First-principles data

Calculations on HgZnSeTe (space group R3m) with Stillinger-Weber (force field) yield a volume of 28.2 Å³/atom.
With r²SCAN+D4, we obtain for SrMg (space group Pm-3m, No. 221) a volume of 36.6 Å³/atom.
With r²SCAN+rVV10, we obtain for BaFe<sub>2</sub>SnO<sub>6</sub> (space group R3, No. 146) a theoretical band gap of 1.38 eV.
With DFT-r2SCAN, we obtain for tungsten disulfide (WS<sub>2</sub>) (space group Pnma, No. 62) a density of states within about 0.4 eV of the Fermi level of 0.515 states/eV per atom.
Calculations on ZrTi<sub>4</sub>N<sub>5</sub> (space group Immm, No. 71) with DFT-r2SCAN yield a volume of 10.1 Å³/atom.
Calculations on PbZrCl<sub>6</sub> (space group Pmma, No. 51) with DFT (LDA) (remark: doubtful) yield a density of states within about 0.4 eV of the Fermi level of 0.294 states/eV per atom.
With DFT-PBE, we obtain for CuIn (space group Pm-3m, No. 221) (in the unit cell of AgIn) a density of states within about 0.2 eV of the Fermi level of 0.445 states/eV per atom, a mean Fermi velocity of 11.15 10⁵ m/s, an elastic constant C11 of 20.06 GPa, an elastic constant C12 of 19.49 GPa and an elastic constant C44 of -10.85 GPa.
With GFN1-xTB (tight binding), we obtain for PbSi<sub>4</sub>C<sub>3</sub>Ge<sub>2</sub> (space group I-4m2, No. 119) a bulk modulus of 123 GPa.
Calculations on VCoGe (space group P6<sub>3</sub>/mmc, No. 194) with MACE-MPA-0 (machine-learned potential) yield a lowest optical phonon at the zone centre (negative if imaginary) of 52.36 cm⁻¹.
With PET-OMat-S (machine-learned potential), we obtain for VNbN2 (space group P63/mmc) a lowest optical phonon at the zone centre (negative if imaginary) of 126.0 cm⁻¹.
Calculations on an ultrathin sheet of tungsten ditelluride (WTe<sub>2</sub>) (strained +1.5% along both in-plane axes) with DFT-PBE yield an electron affinity of 3.84 eV.
Calculations on LiMgAs (space group F-43m) (+1.5% uniaxial strain along [001]) with DFT-PBE yield a volume of 20.1 Å³/atom.
With DFT-PBEsol, we obtain for RuNiGe2 (space group Pmc21) (-1.2% biaxial strain in the (001) plane) a volume of 13.6 Å³/atom.
Calculations on Co<sub>2</sub>Pt<sub>2</sub>PdNi (space group C2/m, No. 12) (+1% biaxial strain parallel to (001), zero out-of-plane strain) with WC yield a density of states within about 0.2 eV of the Fermi level of 1.132 states/eV per atom, a spin polarisation near the Fermi level of -60.08 % and a largest spin moment on one atom of 1.988 μB.
With B3LYP, we obtain for CdHgBr<sub>2</sub>I<sub>2</sub> (space group P-4m2, No. 115) (under uniaxial strain of +1% in the [110] direction, other dimensions fixed) a theoretical smallest direct gap of 2.449 eV.
Calculations on HfSnS<sub>2</sub>Se<sub>2</sub> (space group P3m1, No. 156) (+2% (0001) biaxial strain) with rev-vdW-DF2 yield a volume of 24.8 Å³/atom.
With CHGNet 0.3.0 (machine-learned potential), we obtain for NbMoO<sub>5</sub> (space group I4mm, No. 107) a volume of 19.1 Å³/atom.
Calculations on SnSi5 (space group Imm2) with BLYP yield a mean electron mass of 0.29 m_e.
With DFT-PBEsol, we obtain for BaSrZr<sub>2</sub>O<sub>6</sub> (space group Pmm2, No. 25) ([001] axis strained uniaxially by -3%) a theoretical band gap of 3.16 eV.
Calculations on an ultrathin sheet of Sc<sub>2</sub>SSe<sub>2</sub> with DFT-PBE yield an energy of formation of -1.72 eV/atom.
Calculations on Ni<sub>2</sub>GaAl (space group Fm-3m, No. 225) with DFT (LDA) yield an energy of formation of -0.57 eV/atom.
With DFT-PBEsol, we obtain for CaPd5 (space group P6/mmm) (+1.6% biaxial strain in the (0001) plane) a lowest optical phonon at the zone centre (negative if imaginary) of 54.12 cm⁻¹.
With DFT-PBE, we obtain for BiAsSe<sub>4</sub> (space group Cm, No. 8) a volume of 28.1 Å³/atom.
With DFT-PBE, we obtain for rhombohedral BTO (space group R3m, No. 160) (-1.2% (0001) biaxial strain) a lowest optical phonon at the zone centre (negative if imaginary) of 155.7 cm⁻¹.
With AM05, we obtain for CaZn<sub>2</sub>Pb<sub>2</sub> (space group P4/nmm, No. 129) a density of states within about 0.2 eV of the Fermi level of 0.288 states/eV per atom.
With DFT-PBEsol, we obtain for an ultrathin sheet of GeSnS<sub>2</sub>Se<sub>2</sub> a hole mass (harmonic mean over directions) of 0.413 m_e.
Calculations on an ultrathin sheet of InSbTe<sub>3</sub> (strained +0.8% along both in-plane axes) with MS2 (remark: doubtful) yield an ionization energy of 5.39 eV.
With DFT-PBE, we obtain for NaICl<sub>2</sub> (space group R-3m, No. 166) (remark: without LO-TO splitting) a top optical phonon of 236 cm-1.
Calculations on HfMoCN (space group R3m) with SevenNet-0 (machine-learned potential) yield an energy of formation of -0.83 eV/atom.
With DFT (LDA), we obtain for La<sub>2</sub>RuTiO<sub>6</sub> (space group Fm-3m, No. 225) (at a pressure of 15 GPa) a lattice constant a of 7.610 Å, a density of 7.879 g/cm³, a mean distance to the nearest neighbour of 2.040 Å, a shortest distance from Ti to its first shell of neighbours of 1.870 Å, a longest distance from Ti to its first shell of neighbours of 1.870 Å and a change in volume of -5.601 %.
With DFT-PBEsol, we obtain for Ga<sub>2</sub>B<sub>3</sub>P<sub>5</sub> (space group Imm2, No. 44) ([001] axis strained uniaxially by +1.2%) (remark: doubtful: the gap is so narrow that the bands may be inverted) a mean electron mass of 0.33 m_e.
With DFT-PBE, we obtain for CsAu<sub>3</sub>PCl (space group P3m1, No. 156) a lattice constant a of 6.058 Å, a lattice constant c of 6.201 Å, a density of 6.659 g/cm³ and a mean distance to the nearest neighbour of 2.592 Å.